When MgCd₂Be₂Te₅ (#119) is calculated with DFT (PBEsol) (remark: doubtful: two programs disagree under PBEsol), the birefringence (extraordinary less ordinary index) is 0.011.
We ran DFT (PBEsol) on BaSnSb₂O₈ (#164) (remark: doubtful: two programs disagree under PBEsol) and found that its birefringence (extraordinary less ordinary index) is -0.091.
We ran r2SCAN meta-GGA on Mg2CdZnTe4 (P-4m2) (remark: doubtful: two programs disagree under PBEsol) and found that its birefringence (extraordinary less ordinary index) is -0.020.
We ran DFT (PBEsol) on CuYCl₄ (#82) (remark: doubtful: two programs disagree under PBEsol) and found that its birefringence (extraordinary less ordinary index) is 0.042.
We ran HLE16 on LiTiRhPb (#216) (pressure: 10 GPa) and found that its birefringence (extraordinary less ordinary index) is 0.000.
We ran DFT (PBEsol) on ordered LiMg₀.₅Zn₀.₅H₃ (#146) (pressure: 12 GPa) (remark: doubtful: two programs disagree under PBEsol) and found that its birefringence (extraordinary less ordinary index) is 0.035.
We ran BLYP on MgTiIrGa (#216) and found that its birefringence (extraordinary less ordinary index) is 0.000.
When KBaBi (#216) is calculated with AM05, the birefringence (extraordinary less ordinary index) is 0.000.
We ran r2SCAN meta-GGA on Ba3TaNbO8 (R3m) (remark: doubtful: two programs disagree under PBEsol) and found that its birefringence (extraordinary less ordinary index) is 0.031.
We ran r2SCAN meta-GGA on Sr₂CdSe₂F₂ (#115) (remark: doubtful: two programs disagree under PBEsol) and found that its birefringence (extraordinary less ordinary index) is -0.177.
We ran DFT (PBEsol) on YIn3N4 (P-43m) and found that its birefringence (extraordinary less ordinary index) is 0.000.
When Mg₃Ga₂O₆ (#160) is calculated with DFT (PBEsol), the birefringence (extraordinary less ordinary index) is -0.061.
We ran r2SCAN meta-GGA on Sc2YAlN4 (P3m1) (remark: doubtful: two programs disagree under PBEsol) and found that its birefringence (extraordinary less ordinary index) is 0.027.
We ran r2SCAN+D3(BJ)-ATM on NaBaSeF (P4/nmm) (remark: doubtful) and found that its birefringence (extraordinary less ordinary index) is -0.085.
When RbMgAgTe2 (I-4m2) (-1% uniaxial strain along [001]) is calculated with r2SCAN meta-GGA (remark: doubtful: two programs disagree under PBEsol), the birefringence (extraordinary less ordinary index) is -0.144.
We ran DFT (PBEsol) on LiTiIrSi (#216) and found that its birefringence (extraordinary less ordinary index) is 0.000.
When ordered Ba₀.₈₇₅Sr₀.₁₂₅O (#187) is calculated with DFT (PBEsol), the birefringence (extraordinary less ordinary index) is 0.056.
We ran DFT (PBEsol) on HfGeO4 (I-4m2) and found that its birefringence (extraordinary less ordinary index) is 0.012.
When SrCaNCl (R3m) is calculated with r2SCAN meta-GGA (remark: doubtful: two programs disagree under PBEsol), the birefringence (extraordinary less ordinary index) is -0.088.
When YAgO₂ (#194) (pressure: 12 GPa) is calculated with r2SCAN meta-GGA (remark: doubtful: two programs disagree under PBEsol), the birefringence (extraordinary less ordinary index) is -0.098.
When YLuPSbO₈ (#119) is calculated with r2SCAN meta-GGA (remark: doubtful: two programs disagree under PBEsol), the birefringence (extraordinary less ordinary index) is 0.109.
We ran DFT (PBEsol) on Hg₃PbSe₄ (#215) and found that its birefringence (extraordinary less ordinary index) is 0.000.
We ran EV93 on HgZn3Se4 (P-43m) and found that its birefringence (extraordinary less ordinary index) is 0.000.
When LaAlIn₂O₆ (#148) is calculated with DFT (PBEsol) (remark: doubtful: two programs disagree under PBEsol), the birefringence (extraordinary less ordinary index) is -0.039.
We ran LDA+U on cobalt phosphoselenide (#198) and found that its birefringence (extraordinary less ordinary index) is 0.000.
We ran DFT (PBEsol) on TiPdGe (#216) and found that its birefringence (extraordinary less ordinary index) is 0.000.
We ran DFT (PBEsol) on LuAlCO (#186) and found that its birefringence (extraordinary less ordinary index) is -0.415.
We ran DFT (PBEsol) on cesium hexafluorotitanate (#164) (fixed Cs₂HfF₆ cell) (remark: doubtful: two programs disagree under PBEsol) and found that its birefringence (extraordinary less ordinary index) is -0.036.
We ran DFT (PBEsol) on RaGaO₆I (#149) (remark: doubtful: two programs disagree under PBEsol) and found that its birefringence (extraordinary less ordinary index) is -0.098.
When tricopper arsenide (#221) is calculated with DFT (PBEsol), the birefringence (extraordinary less ordinary index) is 0.000.
When SrCaMo2O8 (I-4) is calculated with DFT (PBEsol), the birefringence (extraordinary less ordinary index) is 0.010.
We ran DFT (PBEsol) on MgIn2Se4 (Fd-3m) and found that its birefringence (extraordinary less ordinary index) is 0.000.